- Ca5Sr3 (I4/mmm, no. 139): PBE (remark: doubtful: differences from other cells or methods may come from unequal k-meshes, smearings or other settings) GH 6.28 GPa, isotropic Young's modulus in the Voigt–Reuss–Hill (VRH) scheme 16.51 GPa, ν (Hill average) 0.315, longitudinal sound speed in the polycrystalline material 3.360 km/s, polycrystalline transverse sound velocity 1.746 km/s, Debye temperature from elastic constants 161.6 K
- AlB3N4 (P3m1), (11-20) surface, 4.1 Å film: PBE theoretical smallest valence-to-conduction band gap at the same k-point 1.787 eV
- Ge2Sn (P-3m1, no. 164): r2SCAN density of states within about 0.2 eV of the Fermi energy 0.138 states/eV per atom
- NbSi4Ti (Amm2, no. 38), (010)-oriented surface, 5.3 Å thick film: PBEsol surface energy γ 2.2 J/m2
- wurtz-stannite CdLi2S4Sn, As_S defect (site 2 of 3), 1/16 substitution: SevenNet-l3i5+D3(BJ) (machine-learned potential) energy of substitution 2.1 eV
- Ta2O5 (Cmmm), neutral H interstitial, 28-atom cell: PBEsol largest displacement of a host atom 0.404 Å
- In2N3Y (Cmcm, no. 63): r2SCAN enthalpy of formation -0.6 eV/atom
- Lu3GaO6 (R-3), neutral Ga vacancy (site 2 of 2), 40-atom cell, from the pure elements: r2SCAN ΔEf 9.9 eV